Computed values

Task: estimate the scalar-relativistic PBE0 result for a two-atom system of uncharged Ga and Xe in free space (lowest electronic state found, spin-unrestricted) (remark: unlike r2SCAN's).
Answer: net number of unpaired spins (0.7 Å apart) 1

Task: estimate the transition-state theory with Eckart tunneling on CCSD(T)//ωB97X-D3(BJ) result for the gas-phase ligand exchange GeCl4 + AlI3 → GeCl3I + AlClI2 (remark: not checked against measurements; its basis overbinds saddles with such heavy atoms, so the barrier is probably too low).
Answer: log10 of the rate constant in cm³ molecule⁻¹ s⁻¹ (100 °C, high-pressure limit) -21.3, log10 of the rate constant in cm³ molecule⁻¹ s⁻¹ (200 °C, high-pressure limit) -20.0, log10 of the rate constant in cm³ molecule⁻¹ s⁻¹ (300 °C, high-pressure limit) -19.1 and log10 of the rate constant in cm³ molecule⁻¹ s⁻¹ (400 °C, high-pressure limit) -18.5

Q: What does r²SCAN + a Boltzmann size-effect model give for tetragonal BeTa2 (I4/mcm) (averaged over orientations, single crystal with fully diffuse surfaces) (remark: not checked against measurements; its bulk resistivity comes from a calculation that missed its lab check)?
A: The thin-film resistivity at 295 K (5 nm thick) is 44.1 μΩ cm, the thin-film resistivity at 295 K (10 nm thick) is 37.6 μΩ cm, the thin-film resistivity at 295 K (20 nm thick) is 34.4 μΩ cm and the thin-film resistivity at 295 K (50 nm thick) is 32.7 μΩ cm.

Q: What does PBEsol on r²SCAN geometries give for the antiphase boundary on (110) in ZnTe (F-43m) (after sliding sideways from the ideal structure, under 3% compressive strain along the plane's normal, counting the work against that constant stress) (remark: not checked against measurements)?
A: The fault energy is 1113 mJ/m².

Q: What does HSE give for Be replacing Si (Be_Si) in α-quartz SiO2 (charge -1, spin 1/2, about C1 symmetry, nucleus: O with 1 Si at 1.61 Å and 1 Be at 1.65 Å, with the most spin)?
A: The principal ¹⁷O hyperfine value (smallest in size) is 35.5 MHz, the principal ¹⁷O hyperfine value (middle in size) is 36.7 MHz, the principal ¹⁷O hyperfine value (largest in size) is -202 MHz and the core-polarization part of the isotropic ¹⁷O hyperfine coupling is 66.4 MHz.

Q: What does RPBE ΔSCF on r²SCAN+rVV10 geometries give for an O atom (bonded to C and Si, and to W of the surface) of intact adsorbed SiMe3(OMe) on bare W(110) (coverage 0.88 per nm²) (remark: not checked against measurements)?
A: The core-level O 1s binding-energy shift (relative to O bonded to C and Si in gaseous SiMe3(OMe), after adding the adsorbate-free surface's work function) is 0.14 eV.

Q: What does r²SCAN-D4//ωB97X-D3(BJ) give for the gas-phase ion-pair dissociation e⁻ + BOF → BF⁺ + O⁻ + e⁻ (remark: not checked against measurements)?
A: The thermochemical threshold energy at 0 K is 16.81 eV.

Task: estimate the r²SCAN result for an O atom (bonded to 1 In and 3 Zn; 3.91 Å from the defect) at interstitial H (charge -1; as a hydroxyl; nearest metals Zn at 2.3 Å, Zn at 2.3 Å, In at 2.5 Å, Zn at 2.6 Å and Zn at 2.6 Å) in amorphous In-Zn oxide (In:Zn = 1:5) (remark: not checked against measurements; a learned potential made the glass; it may ionize in a larger cell; metals trap two of the electrons, and in HSE06 such forms are almost never as stable as charge +1; includes a lasting rearrangement of the glass; without the cell's charged background, about 0.2 eV higher per unit of positive charge; with the core hole its sign may differ).
Answer: initial-state O 1s binding-energy shift (relative to its element's mean in the defect-free film) -0.34 eV and initial-state O 1s binding-energy shift (relative to the same atom without the defect) 0.05 eV